Simulation summary

Q: What does r2SCAN-L give for RuN2 (space group Pnnm) (at 6 GPa)?
A: The density of states within about 0.2 eV of the Fermi level is 0.375 states/eV per atom.

Q: What does r2SCAN give for InGaZnO$_{4}$ (space group No. 160) (uniaxially strained by -2% along [0001]) (remark: doubtful)?
A: The lattice thermal conductivity along the c axis at 300 K is 17.19 W/(m K).

Q: What does SG4 give for Cs$_{2}$O$_{8}$IBr (space group No. 119)?
A: The highest zone-centre vibration of the computed cell is 858.0 cm⁻¹.

Task: estimate the HSE06 result for Sc$_{6}$CuAuIn$_{4}$ (space group No. 139).
Answer: formation energy -0.5 eV per atom

Task: estimate the PBEsol result for ZrFe$_{2}$Ga (space group No. 225).
Answer: density of states within about 0.2 eV of the Fermi level 1.091 states/eV per atom, mean Fermi velocity 1.915 10⁵ m/s, spin polarisation near the Fermi level -76.90 %, shear modulus (Hill average) 89.79 GPa, Young's modulus (Hill average) 232.2 GPa and elastic constant C11 289.6 GPa

Task: estimate the PBEsol result for Sr$_{2}$MnZnO$_{2}$Te$_{2}$ (space group No. 8).
Answer: longitudinal speed of sound in a polycrystal 3.974 km/s, transverse speed of sound in a polycrystal 2.143 km/s and elastic Debye temperature 251.0 K

Task: estimate the HSE06 result for Pb$_{2}$SiGe$_{2}$C (space group No. 156).
Answer: calculated band gap 0.0 eV

Task: estimate the Stillinger-Weber (force field) result for Cd7S3SeTe3 (space group R3m) (remark: without LO-TO splitting).
Answer: highest zone-center phonon frequency 356 cm⁻¹